{"compound": "otherwise H-covered Si(111)", "system": "reaction Br* + H* → HBr(g) (recombinative desorption) at two neighbouring top atoms (Si-Br and Ge-H), 1.15 nm² cell", "method": "HSE06-D3(BJ)//r2SCAN+rVV10", "remark": "r2SCAN+rVV10 missed its lab check on barriers; a state with two lone dangling bonds may have a lower, spin-polarized form; the saddle may be that of another motion", "Ea [eV]": 2.69, "reverse barrier height with respect to the products in their adsorbed state [eV]": 0.05, "overall kinetic barrier for reaction and desorption (largest cumulative climb between any state and a later one) [eV]": 3.06}